Computed values

O-site vacancy in the amorphous phase of InGaZnO4, EF = E_CBM, μ = ½E(O2)
functional: r²SCAN
remark: a learned potential made the glass; not checked against measurements; some of its traps are shallow in r2SCAN, and may ionise in a larger cell
standard deviation of the site-dependent formation energy for the charge state q = 0: 0.45 eV